Simulation summary

hydrogen interstitial defect in a-Sn-Zn-O, Sn/Zn = 1/1, defect charge -1, H bridging Zn and Sn at 1.59 and 1.88 Å respectively, H to nearest O 2.33 Å by r2SCAN meta-GGA (remark: a learned potential made the glass; this method's wavenumbers just missed their lab check) -> largest harmonic wavenumber of the hydrogen vibrations 1817 cm-1, Bader atomic charge of H -0.43 e
hydrogen interstitial defect in a-In-Ta-O, In/Ta = 5/1, defect charge -1, H bridging In and Ta at 1.73 and 1.96 Å respectively, H to nearest O 2.33 Å by r2SCAN meta-GGA (remark: a learned potential made the glass; this method's wavenumbers just missed their lab check) -> largest harmonic wavenumber of the hydrogen vibrations 1996 cm-1, Bader atomic charge of H -0.46 e
hydrogen interstitial defect in a-In-Y-O, In/Y = 5/1, charge state -1, H bonded to two In atoms (2.00 and 2.07 Å), closest O 2.51 Å away from H by r2SCAN meta-GGA (remark: a learned potential made the glass; this method's wavenumbers just missed their lab check) -> largest harmonic wavenumber of the hydrogen vibrations 1220 cm-1, Bader atomic charge of H -0.51 e
O vacancy capturing one H in amorphous In-La-O (In:La = 5:1), defect charge -1, H bridging In and La at 1.83 and 2.55 Å respectively, H to nearest O 2.37 Å by r2SCAN meta-GGA (remark: a learned potential made the glass; this method's wavenumbers just missed their lab check) -> largest harmonic wavenumber of the hydrogen vibrations 1495 cm-1, Bader atomic charge of H -0.49 e
interstitial H in amorphous In-Ga-Sn oxide (In:Ga:Sn = 1:1:1), charge -1, with H bonded to Ga at 1.71 Å, Sn at 1.83 Å, and 2.33 Å from the nearest O by r2SCAN meta-GGA (remark: a learned potential made the glass; this method's wavenumbers just missed their lab check) -> largest harmonic wavenumber of the hydrogen vibrations 1813 cm-1, Bader atomic charge of H -0.46 e
O vacancy capturing one H in amorphous In-Ti-O (In:Ti = 5:1), defect charge +1, H bridging In and Ti at 1.94 and 2.02 Å respectively, H to nearest O 2.56 Å by r2SCAN meta-GGA (remark: a learned potential made the glass; this method's wavenumbers just missed their lab check) -> largest harmonic wavenumber of the hydrogen vibrations 1231 cm-1, Bader atomic charge of H -0.54 e
single hydrogen atom at an oxygen vacancy site in amorphous In-Al-Zn oxide, cation ratio In:Al:Zn = 3:1:2, In–H configuration (1.72 Å), 2.76 Å between H and the closest O, charge state q = -1 by r2SCAN meta-GGA (remark: a learned potential made the glass; this method's wavenumbers just missed their lab check) -> largest harmonic wavenumber of the hydrogen vibrations 1780 cm-1, Bader atomic charge of H -0.34 e